Compound & System & Theory & Remark & Change from the bulk in the spacing between cation layers 1 and 2 (counted from the face with the higher vacuum level) [%] & Change from the bulk in the spacing between cation layers 3 and 4 (counted from the face with the higher vacuum level) [%] \\
\hline
a free-standing (110) film of 7 cation layers cut from tetragonal (P42/nmc) Hf0.5Zr0.5O2 & indexed on a 3.6 × 3.6 × 5.2 Å cell, Hf and Zr in alternate planes, bare & r²SCAN+rVV10 & this method missed its lab check; the film left that phase as it relaxed, and what it became depends on the search & 5.4 & 4.6 \\